{"formula": "Co4Pd5PtNi2", "sg": "P1, No. 1", "case": "P1 configuration, 25% heteroatomic pairs", "xc": "HSE06", "remark": "doubtful: it includes the strain energy of another functional's geometry", "energy of formation [eV per atom]": -0.3}
{"formula": "Pt3RhCo6", "sg": "P3m1, No. 156", "xc": "HSE06", "energy of formation [eV per atom]": -0.2}
{"formula": "In2Al4As3Sb3", "sg": "P3m1", "xc": "PBEsol", "energy of formation [eV per atom]": -0.2}
{"formula": "ZnHg2S2Se", "sg": "C2, No. 5", "xc": "r²SCAN+rVV10", "energy of formation [eV per atom]": -0.4}
{"formula": "In3AlP2Sb2", "sg": "C2, No. 5", "xc": "r²SCAN", "energy of formation [eV per atom]": -0.3}
{"formula": "ZrHf2Se4Te2", "sg": "P3m1, No. 156", "xc": "SevenNet-l3i5 (machine-learned potential)", "remark": "doubtful: it includes the strain energy of another functional's geometry", "energy of formation [eV per atom]": -1.2}
{"formula": "Pd2CuSn4", "sg": "R-3m, No. 166", "xc": "WC", "energy of formation [eV per atom]": -0.3}
{"formula": "Mo2WGe2", "sg": "P4/mbm, No. 127", "xc": "PET-OMat-S (machine-learned potential)", "energy of formation [eV per atom]": 0.2}
{"formula": "Zr3TiSe8", "sg": "Cmmm, No. 65", "xc": "HSE06", "energy of formation [eV per atom]": -1.3}
{"formula": "nickel disilicide (NiSi2)", "sg": "C2/m, No. 12", "xc": "RPA@r²SCAN", "energy of formation [eV per atom]": -0.1, "experiment": "NiSi2 (Fm-3m): formation enthalpy -86.5 kJ/mol (298 K)"}
{"formula": "ScMoFe", "sg": "Imma, No. 74", "xc": "r²SCAN", "remark": "doubtful: it includes the strain energy of another functional's geometry", "energy of formation [eV per atom]": 0.0}
{"formula": "Rb2BaZn2S4", "sg": "P1, No. 1", "xc": "PET-MAD-S 1.6 (machine-learned potential)", "energy of formation [eV per atom]": -1.4}
{"formula": "Ba4PtP", "sg": "P2/m, No. 10", "xc": "r²SCAN", "energy of formation [eV per atom]": -0.8}
{"formula": "Mg2SnS4", "sg": "Fd-3m, No. 227", "xc": "MACE-MPA-0 (machine-learned potential)", "energy of formation [eV per atom]": -1.0}
{"formula": "NiWP2", "sg": "P63/mmc, No. 194", "xc": "PBEsol", "energy of formation [eV per atom]": -0.6}
{"formula": "C8H6N2O2S4", "sg": "P-1, No. 2", "xc": "HSE06+D3(BJ)", "remark": "doubtful: it includes the strain energy of another functional's geometry", "energy of formation [eV per atom]": -0.2}
{"formula": "LaLuAl2O6", "sg": "P4/mmm, No. 123", "xc": "rSCAN", "remark": "doubtful: it includes the strain energy of another functional's geometry", "energy of formation [eV per atom]": -3.6}
{"formula": "ZnCdTaN3", "sg": "Cm, No. 8", "xc": "SevenNet-0+D3(BJ) (machine-learned potential)", "energy of formation [eV per atom]": -0.4}
{"formula": "Mn2GaS4", "sg": "Fd-3m, No. 227", "xc": "MACE-MPA-0 (machine-learned potential)", "remark": "not the ground state", "energy of formation [eV per atom]": -0.6}
{"formula": "BaHfNb2O8", "sg": "P-3m1, No. 164", "xc": "PBEsol", "energy of formation [eV per atom]": -3.0}
{"formula": "Hg2Mn2STe3", "sg": "Pmmm, No. 47", "xc": "GAM", "energy of formation [eV per atom]": 0.0}
{"formula": "Ag3Cu4", "sg": "I4/mmm", "xc": "BLYP", "remark": "doubtful: it includes the strain energy of another functional's geometry", "energy of formation [eV per atom]": 0.1}
{"formula": "Cd2Zn2SSe3", "sg": "R3m, No. 160", "xc": "r²SCAN", "energy of formation [eV per atom]": -0.8}
{"formula": "HfZrTi2O8", "sg": "P422, No. 89", "xc": "PBEsol", "energy of formation [eV per atom]": -3.4}